Calculated properties

Q: What does r2SCAN give for a vacant oxygen site paired with interstitial hydrogen in α-quartz SiO2 (in the q = +1 charge state) (remark: such values missed their lab check)?
A: The initial-state chemical shift of the O 1s binding energy with respect to the defect-free host, averaged over 2 atoms located 2.1 Å from the center of the defect is 1.38 eV, the initial-state ΔBE(O 1s) vs. defect-free crystal (single atom at r = 2.2 Å from defect center) is 1.27 eV, the initial-state ΔBE(O 1s) vs. defect-free crystal (single atom at r = 3.1 Å from defect center) is 0.43 eV, the initial-state ΔBE(O 1s) vs. defect-free crystal (single atom at r = 3.4 Å from defect center) is 0.45 eV, the initial-state ΔBE(O 1s) vs. defect-free crystal (single atom at r = 3.7 Å from defect center) is 3.40 eV and the initial-state ΔBE(O 1s) vs. defect-free crystal (single atom at r = 3.8 Å from defect center) is 0.43 eV.